Compound & Space group & Case & Theory & Remark & Highest zone-center phonon frequency [cm-1] \\
\hline
cerium nickel arsenide (CeNiAs2) & P4/nmm & - & PET-OMat-S (machine-learned potential) & without LO-TO splitting & 227 \\
cesium zinc bismuth arsenide (CsZn4Bi2As) & P4/mmm & - & LDA & without LO-TO splitting & 177 \\
intermetallic Mn2Fe3Pt2Ni3 & P4/mmm & - & PET-OMat-S (machine-learned potential) & not the ground state; without LO-TO splitting & 257 \\
cadmium(II) bromide & - & nanosheet, uniaxially strained in-plane by +2%, normal to a shortest lattice vector, remaining dimensions unchanged & BLYP & without LO-TO splitting & 157 \\
intermetallic Ta3Ni2 & I4/mmm & - & EAM (force field) & without LO-TO splitting & 216 \\
Ag7Tl & Fm-3m & - & PBEsol & without LO-TO splitting & 165 \\
Ca2N & R-3m & - & vdW-DF3-opt2 & without LO-TO splitting & 407 \\
InSbS3 & P3m1 & - & MACE-MPA-0+D3(BJ) (machine-learned potential) & without LO-TO splitting & 312 \\